| Compound | System | Theory | Remark | Result |
|---|---|---|---|---|
| atomic fluorine adsorbed as a layer on Al-terminated Ni$_2$Al$_3$(10$\bar{1}$1) | supercell area of 1.21 nm² | r²SCAN+rVV10//rev-vdW-DF2 | not checked against measurements; the surface itself rearranges | ΔE$_f$ per adsorbate at 6.6 nm^-2 vs. F$_2$(g), mean -4.89 eV; ΔE$_f$ per adsorbate at 8.3 nm^-2 vs. F$_2$(g), mean -4.87 eV; ΔE$_f$ per adsorbate at 10.8 nm^-2 vs. F$_2$(g), mean -4.84 eV; ΔE$_f$ per adsorbate at 12.4 nm^-2 vs. F$_2$(g), mean -4.82 eV; ΔE$_f$ per adsorbate at 17.4 nm^-2 vs. F$_2$(g), mean -4.73 eV |
| Al(CH$_3$) adlayer on the Al/Cu-terminated (101) surface of θ-CuAl$_2$ | supercell area of 1.41 nm² | r²SCAN+rVV10//rev-vdW-DF2 | not checked against measurements; at best metastable in rev-vdW-DF2 | adsorbate formation energy averaged over the layer, 11.4 nm⁻², with chemical potentials set by Al(s), CH$_4$(g) and H$_2$(g) 0.59 eV |